crystal  symmetry  case  theory  result
cubic BaPt<sub>4</sub>Y  F-43m  -  r2SCAN meta-GGA  theoretical density 14.01 g cm⁻³; energy above the lowest-energy combination of other phases 130 meV atom⁻¹; cohesive energy 5.72 eV atom⁻¹; DOS(E<sub>F</sub>) 0.74 per eV per atom
monoclinic RuSSb  P2<sub>1</sub>/c  -  r2SCAN+rVV10  shear modulus 99 GPa; tensile modulus 243 GPa
monoclinic GeRb<sub>8</sub>S<sub>16</sub>Zn<sub>11</sub>  C2  -  r2SCAN meta-GGA  formation enthalpy -1.10 eV atom⁻¹
trigonal Al<sub>4</sub>C<sub>11</sub>Nb<sub>4</sub>Si<sub>4</sub>  P3m1  -  r2SCAN meta-GGA  formation enthalpy -0.33 eV atom⁻¹
trigonal O<sub>8</sub>Pa<sub>3</sub>Rb  P-3m1  -  r2SCAN+rVV10  cell volume per atom 14.8 Å³ per atom
delafossite AgO<sub>2</sub>Sc  -  Cd-for-Ag substitution  the study of a defect (r2SCAN, against HSE06's band edges)  mid-gap defect formation energy in the most favourable chemical-potential limit 1.51 eV
monoclinic Ba<sub>6</sub>Hf<sub>3</sub>O<sub>14</sub>  C2/c  -  a learned potential, on slabs that it relaxed and DFT didn't  average surface energy of the equilibrium crystal shape from slabs relaxed with a machine-learned potential rather than DFT 0.81 J/m^2; relative area of the predominant {hkl} family on the equilibrium crystal shape (ECS), from MLIP-optimized slabs without DFT reoptimization 57 %; equilibrium morphology flatness from MLFF-optimised slabs without DFT re-optimisation 2.44; elongation of the Wulff polyhedron based on surface slabs relaxed by a machine-learned force field instead of DFT 1.01; equilibrium morphology sphericity (slabs optimised by ML potential, not by DFT) 0.77
Bi2Se2S  Pnma  -  HSE06+D3  calculated minimum vertical gap between the valence and conduction bands 1.42 eV; calculated E<sub>g</sub> (with SOC) 0.92 eV; theoretical density 7.95 g cm⁻³; energy above the lowest-energy combination of other phases -2 meV atom⁻¹
hexagonal CdHf<sub>2</sub>N<sub>2</sub>Sc (10-10) surface  P6<sub>3</sub>/mmc  -  DFT-LDA  WF 3.94 eV
trigonal Al<sub>8</sub>Mg<sub>3</sub>S<sub>10</sub>Sc<sub>2</sub>Te<sub>8</sub>  P-3m1  -  HSE06+D3  magnetic moment 0.00 Bohr magnetons per atom
orthorhombic OSiYb<sub>3</sub> (121) surface  Pnma  -  r2SCAN+rVV10  WF 2.89 eV
rhombohedral Mn<sub>4</sub>N<sub>5</sub>Sc  R-3m  neutral vacancy on the N sublattice, N-rich regime  r2SCAN meta-GGA  formation energy 0.61 eV